First-principles data

initially bare m-HfO2(-111) after adsorption of 1.5 HBr/nm² (in-plane supercell area: 1.31 nm2) was studied in r2SCAN+rVV10, where its ⟨q_Bader⟩, added H, CN_O = 1 equals 0.60 e and its mean bonded H-O interatomic distance, added H attached to 1 O equals 0.963 angstrom.
cyclo-CH(SiH3)CHCHCHCH/CoSi2(110) (Co/Si termination) was studied in detailed balance with unit sticking on r2SCAN+rVV10//rev-vdW-DF2 (remark: the same calculation in rev-vdW-DF2 missed its lab check on binding energies), where its log10 k_des (s⁻¹) at 200 °C equals 1.1, its log10 k_des (s⁻¹) at 300 °C equals 4.1 and its log10 k_des (s⁻¹) at 400 °C equals 6.2.
Within DFT-r2SCAN, a freestanding 0.84 nm (10-10) film of molybdenum phosphide (MoP) [No. 187] (thickness: 6 atomic layers, non-equivalent faces, top termination: P, top-side adsorbate: N (ordered, 9.7 atoms/nm²), T = 300 K, J ∥ [1-210]) (remark: not checked against measurements; the adsorbed layer is unstable against desorbing as molecules) is found to have a ballistic electrical conductance per unit transverse length of 5.23 G₀/nm, a conductance per unit cross-section in the ballistic limit of 0.482 ×10¹⁵ S/m², a bulk-normalized ballistic conductance per area of 0.804, a conductivity normalised by its bulk value at the same constant τ of 0.637 and a G_bal/G_bal,clean along the same crystal direction of 0.680.
Within HSE06 on r2SCAN geometries, an O atom (bonded to 3 Ga; 3.76 Å from the defect) at interstitial H (charge -1; as a hydroxyl; nearest metals Zn at 2.4 Å, Ga at 2.5 Å, Zn at 2.6 Å, Ga at 2.7 Å and Zn at 2.7 Å) in amorphous indium gallium zinc oxide with an atomic ratio of In:Ga:Zn = 1:2:1 (remark: such values missed their lab check; a learned potential made the glass; it may ionize in a larger cell; metals trap two of the electrons, and in HSE06 such forms are almost never as stable as charge +1) is found to have a ¹⁷O C_Q of 4.90 MHz.
initially bare monoclinic ZrO2(-111), after replacing 1.5 O per nm² by 2 Cl each (1.33 nm² cell) was studied in HSE06//r2SCAN+rVV10, where its highest occupied energy level of the slab with respect to vacuum equals -8.03 eV and its E_LUMO − E_vac of the slab equals -3.04 eV.
Within PBEsol + transition-state theory with r2SCAN vibrations, a missing Ir atom in the fcc Ir(100) surface (ideal truncation of the bulk crystal) (remark: the same calculation in r2SCAN missed its lab check on pure metals' adatoms) is found to have a log10 of the single-defect diffusivity in cm² s⁻¹ at 300 °C of -16.2, a decimal logarithm of the surface diffusion product δD_s in cm³/s at 100 °C of -42.8, a decimal logarithm of the surface diffusion product δD_s in cm³/s at 300 °C of -30.9 and a decimal logarithm of the surface diffusion product δD_s in cm³/s at 400 °C of -27.6.
Within HSE06 + Boltzmann transport with a constant mean free path, titanium diantimonide (TiSb2) [No. 140] (DFT-r2SCAN optimised crystal structure) (remark: the same calculation in r2SCAN missed its lab check) is found to have a normal Hall coefficient at 295 K (low field along a, negative for n-type conduction) of -84.1 ×10⁻¹⁰ m³/C, an ordinary weak-field Hall coefficient at 295 K with the field along the c axis (negative for electron-like carriers) of 32.7 ×10⁻¹⁰ m³/C and an ordinary Hall coefficient R0 in the weak-field limit at 295 K, averaged over directions (negative for electron-like carriers) of -45.2 ×10⁻¹⁰ m³/C.
Within DFT-HSE06, an adatom of Au on free-standing monolayer MoS2 (2H) under 2% biaxial tension (remark: not checked against measurements) is found to have an E_f(q = 0), μ_Au = μ(fcc Au) of 2.46 eV.